1. AgBS2 (space group I-42d), -3% biaxial strain in the (001) plane, other dimensions held: r²SCAN average nearest-neighbor distance ⟨d_NN⟩ 2.056 angstrom, shortest B nearest-neighbour distance 1.916 angstrom, first-shell B bond distance (max.) 1.916 angstrom
2. infinite-layer LaNiO2, (001)-plane biaxial strain: -2.4%, cell clamped out of plane: GGA-PBEsol average nearest-neighbor distance ⟨d_NN⟩ 2.054 angstrom, shortest Ni nearest-neighbour distance 1.896 angstrom, first-shell Ni bond distance (max.) 1.896 angstrom
3. Al3V2 (space group P4/m), in the Ti2Al3 lattice: r²SCAN average nearest-neighbor distance ⟨d_NN⟩ 2.699 angstrom, mean V-site bond distance (CN = 12) 2.824 angstrom
4. orthorhombic ruthenium diboride, [001], [100] shear strain component = +1.5%: r²SCAN average nearest-neighbor distance ⟨d_NN⟩ 1.931 angstrom, shortest B nearest-neighbour distance 1.819 angstrom, first-shell B bond distance (max.) 1.889 angstrom
5. AuPd4 (space group Immm), (010)-plane biaxial strain: +1.5%, cell clamped out of plane: r²SCAN average nearest-neighbor distance ⟨d_NN⟩ 2.795 angstrom, shortest Pd nearest-neighbour distance 2.786 angstrom, first-shell Pd bond distance (max.) 2.929 angstrom
6. PtSe3TeZr (space group P3m1), in the HfZrSe3Te lattice: r²SCAN+rVV10 average nearest-neighbor distance ⟨d_NN⟩ 2.646 angstrom, mean Pt-site bond distance (CN = 6) 2.539 angstrom
7. AgAl2CoLa (space group P4/mmm), in the MgLaCoAl2 lattice: r²SCAN average nearest-neighbor distance ⟨d_NN⟩ 2.495 angstrom, mean Ag-site bond distance (CN = 2) 2.380 angstrom
8. macedonite (PTO), +1.5% axial strain along [110] at fixed cross-section: r²SCAN average nearest-neighbor distance ⟨d_NN⟩ 1.998 angstrom, shortest Pb nearest-neighbour distance 2.498 angstrom, first-shell Pb bond distance (max.) 2.847 angstrom
9. RbLi2BN2 (space group I4/mmm), on the lattice of KLi2BN2: r²SCAN average nearest-neighbor distance ⟨d_NN⟩ 1.853 angstrom, mean Rb-site bond distance (CN = 22) 3.005 angstrom
10. CdPb2S3 (space group Immm), on the lattice of MgPb2S3: r²SCAN average nearest-neighbor distance ⟨d_NN⟩ 2.778 angstrom, mean Cd-site bond distance (CN = 6) 2.769 angstrom
11. niobium arsenide (space group I41md), [100], [001] shear strain component = +3.6%: r²SCAN average nearest-neighbor distance ⟨d_NN⟩ 2.610 angstrom, shortest As nearest-neighbour distance 2.597 angstrom, first-shell As bond distance (max.) 2.653 angstrom
12. Hf3In (space group Pm-3n), in the Ta3In lattice: r²SCAN average nearest-neighbor distance ⟨d_NN⟩ 2.730 angstrom, mean Hf-site bond distance (CN = 14) 3.082 angstrom
13. LiSeSbS (space group Pm), +4.5% shear strain between [001] and [010]: GGA-PBEsol average nearest-neighbor distance ⟨d_NN⟩ 2.539 angstrom, shortest Sb nearest-neighbour distance 2.387 angstrom, first-shell Sb bond distance (max.) 2.387 angstrom
14. Si2Sn (space group I-4m2), in the GeSi2 lattice: r²SCAN average nearest-neighbor distance ⟨d_NN⟩ 2.358 angstrom, mean Sn-site bond distance (CN = 4) 2.441 angstrom
15. LiIrSe2 (space group P-3m1), on the lattice of LiIrS2: r²SCAN average nearest-neighbor distance ⟨d_NN⟩ 2.488 angstrom, mean Se-site bond distance (CN = 6) 2.516 angstrom
16. Al7As5Bi3In (space group R3m), in the InAl7As5Sb3 lattice: r²SCAN average nearest-neighbor distance ⟨d_NN⟩ 2.495 angstrom, mean Bi-site bond distance (CN = 4) 2.663 angstrom
17. WNbCSi (space group Pmm2), on the lattice of WMoCSi: r²SCAN average nearest-neighbor distance ⟨d_NN⟩ 2.280 angstrom, mean Nb-site bond distance (CN = 2) 2.228 angstrom
18. Mg2Pb4S3Se3 (space group C2/m), in the Pb4Cd2S3Se3 lattice: r²SCAN average nearest-neighbor distance ⟨d_NN⟩ 2.813 angstrom, mean Mg-site bond distance (CN = 6) 2.825 angstrom
19. AlIn3N3Sb (space group P3m1), in the In3AlN3As lattice: r²SCAN average nearest-neighbor distance ⟨d_NN⟩ 2.108 angstrom, mean Sb-site bond distance (CN = 4) 2.583 angstrom
20. chalcopyrite copper indium telluride, -3% axial strain along [100] at fixed cross-section: r²SCAN average nearest-neighbor distance ⟨d_NN⟩ 2.618 angstrom, shortest Cu nearest-neighbour distance 2.557 angstrom, first-shell Cu bond distance (max.) 2.558 angstrom
21. Rb2AsCl5 (space group I4mm), on the lattice of Rb2AsBr5: r²SCAN average nearest-neighbor distance ⟨d_NN⟩ 2.722 angstrom, mean first-shell distance ⟨R⟩ for the Cl site 2.453 angstrom
22. CuCdScS3 (space group Cm), on the lattice of CuCdGaS3: HSE average nearest-neighbor distance ⟨d_NN⟩ 2.327 angstrom, mean Sc-site bond distance (CN = 4) 2.407 angstrom
23. AuB (space group P-3m1), on the lattice of PtB: r²SCAN average nearest-neighbor distance ⟨d_NN⟩ 1.976 angstrom, mean Au-site bond distance (CN = 4) 2.283 angstrom
24. N2SiSr (space group I-42d), in the SrGeN2 lattice: r²SCAN average nearest-neighbor distance ⟨d_NN⟩ 2.035 angstrom, mean Si-site bond distance (CN = 4) 1.794 angstrom